{"formula": "H transfer from NH3* to Me-amd* to form HMe-amd* and NH2* on Ni(111)", "case": "HMe-amd: N,N'-dimethylacetamidine, Me-amd: N,N'-dimethylacetamidinate", "xc": "rev-vdW-DF2", "remark": "not checked against measurements", "ΔE_rxn (species adsorbed separately) [eV]": 0.30}
{"formula": "surface reaction CH3NC(CH)O(ads) + O(ads) → CH3NC(C)O(ads) + OH(ads) on Ru(10-11)", "xc": "r2SCAN+rVV10//rev-vdW-DF2", "remark": "not checked against measurements", "ΔE_rxn (species adsorbed separately) [eV]": 0.09}
{"formula": "surface reaction MoO2(HBr)(NH)(ads) → MoO2(NH)(ads) + HBr(ads) on Mo/N-terminated β-Mo2N(001)", "xc": "RPBE//rev-vdW-DF2", "remark": "this method puts whole depositions too far uphill", "ΔE_rxn (species adsorbed separately) [eV]": -0.04}
{"formula": "SiHN(CH3)2* dissociation into N(CH3)2* and SiH* on Mo(111)", "xc": "RPBE//rev-vdW-DF2", "remark": "not checked against measurements", "ΔE_rxn (species adsorbed separately) [eV]": -0.07}
{"formula": "disordered RuO2 layer on Ru(0001), with 3.8 OH per nm² (a model of ruthenium's native oxide)", "case": "reaction Ru(EtCp)2 → C14H17Ru* + H* (by C-H scission; Ru(EtCp)2 = bis(ethylcyclopentadienyl)ruthenium) at a full inhibitor layer of (dimethylamino)trimethylsilane (bound by SiMe3(NMe2) + H* → SiC3H9* + C2H7N; 2.5 per nm²), 1.57 nm² cell", "xc": "optB88-vdW//r2SCAN+rVV10", "remark": "not checked against measurements; a product has no bond to the surface, and might desorb; its electronic state is in doubt; one patch of a glass that a learned potential made", "E(adsorbed products) − E(separated reactants) [eV]": 1.26}
{"formula": "amorphous SiBCN network in which 8% of the atoms are hydrogen (simulation cell Si28B24N54C8H10)", "case": "reaction Si-N + NH3 → Si-NH2 + H-N of one molecule with one Si-N bond, single typical site: bond length 1.75 Å, Si under attack with 4 N neighbors, departing N with 3 Si neighbors and angles to the bond of 99° and 125°", "xc": "r2SCAN+rVV10", "remark": "this method missed its lab check on reaction energies; the glass is a bond-switching model; this glass's gap and easiest reactions may be those of defects; the attacked bond doesn't fully break; the search may have missed a lower form", "ΔE_r with respect to the isolated gas molecule and the empty glass host (exothermic if < 0) [eV]": 3.74}
{"formula": "bare Co(0001)", "case": "reaction Hf(NMe2)4 → C8H23HfN4* + H* (by C-H scission; Hf(NMe2)4 = tetrakis(dimethylamido)hafnium) at a full inhibitor layer of acetylacetone (enol) (bound by Hacac → C5H7O2* + ½ H2; 2.7 per nm²), 1.47 nm² cell", "xc": "rev-vdW-DF2//r2SCAN+rVV10", "remark": "not checked against measurements; a product has no bond to the surface, and might desorb; the inhibitors move aside, over an unknown barrier", "E(adsorbed products) − E(separated reactants) [eV]": 0.48}
{"formula": "reaction Si2H6* → 2 SiH3* on Si-terminated C54-TiSi2(111) precovered with 3.7 N(CH3)2 per nm²", "case": "in-plane cell area 1.36 nm²", "xc": "optB88-vdW//rev-vdW-DF2", "remark": "not checked against measurements; an adsorbed state may be short-lived; it may split as it lands", "ΔE_rxn (species adsorbed separately) [eV]": 0.08}
{"formula": "hydroxylated MgO(111) with 13.1 bridging OH per nm²", "case": "reaction OH* + EtSH → SEt* + H2O (surface group's replacement), A = 0.91 nm² per surface cell", "xc": "rev-vdW-DF2//r2SCAN+rVV10", "remark": "not checked against measurements; the product isn't quite the equation's", "overall reaction energy, from separated reactants to separated products [eV]": 0.76}
{"formula": "amorphous SiO2 with 4.1 OH per nm²", "case": "reaction O-H* + HfCp(NMe2)3 → O-Hf(C5H5)(NMe2)2* + HNMe2 (HfCp(NMe2)3 = (cyclopentadienyl)tris(dimethylamido)hafnium) at a full inhibitor layer of butyltrihydroxysilane (bound by Si(nBu)(OH)3 + H* → SiC4H11O2* + H2O; 2.8 per nm²), 1.45 nm² cell", "xc": "rev-vdW-DF2//r2SCAN+rVV10", "remark": "not checked against measurements; one patch of a glass that a learned potential made; the slab has a lower form", "E(adsorbed products) − E(separated reactants) [eV]": 0.41}
{"formula": "CH3C(CH2)CH3* → CH3C(CH2)CH2* + H* on Al/Rh-terminated RhAl(110)", "xc": "rev-vdW-DF2", "remark": "not checked against measurements", "ΔE_rxn (species adsorbed separately) [eV]": -0.11}
{"formula": "splitting of surface-bound SiIOCH(CH2N(CH3)2)(CH3) into surface-bound SiOCH(CH2N(CH3)2)(CH3) and one iodine adatom on the Ni-terminated (100) face of δ-phase Ni2Si (unit cell with b < a < c)", "xc": "RPBE//rev-vdW-DF2", "remark": "not checked against measurements", "ΔE_rxn (species adsorbed separately) [eV]": -0.55}
{"formula": "reaction IrCp(CO)* → Ir(Cp)* + CO* on Ir(111)", "xc": "optB88-vdW//rev-vdW-DF2", "remark": "this method puts whole depositions too far uphill", "ΔE_rxn (species adsorbed separately) [eV]": -0.39}
{"formula": "bare Cu(111)", "case": "reaction C4H9S* + H2O → BuSH + OH* at a full inhibitor layer of butanethiol (bound by BuSH → C4H9S* + ½ H2; 6.1 per nm²), 1.48 nm² cell", "xc": "r2SCAN+rVV10", "remark": "this method missed its lab check on layers' densities and losses", "E(adsorbed products) − E(separated reactants) [eV]": 0.85, "energy of the separated products relative to the separated reactants [eV]": 1.75, "overall energy change from isolated reactants to isolated products (with annealing of the surface) [eV]": 1.51, "desorption energy of the gaseous by-product [eV]": 0.89}
{"formula": "reaction Al(MeCp)I2* → AlI2* + (MeCp)* on Al/Sc-terminated Al3Sc(111)", "xc": "r2SCAN+rVV10//rev-vdW-DF2", "remark": "this method puts whole depositions too far uphill", "ΔE_rxn (species adsorbed separately) [eV]": -0.33}
{"formula": "the reaction Al(C2H5)3I* + TiI3* → Al(C2H5)2I* + Ti(C2H5)I3* on Al-terminated γ-TiAl(110)", "xc": "rev-vdW-DF2", "remark": "this method puts whole depositions too far uphill", "ΔE_rxn (species adsorbed separately) [eV]": -0.53}